{"compound": "Sr₃NiH₂O₃", "space_group": "#127", "method": "r2SCAN", "magnetic moment [μ_B/atom]": 0.0}
{"compound": "Rb₃RhH₄", "space_group": "#139", "method": "HSE06", "calculated Eg (direct) [eV]": 2.10}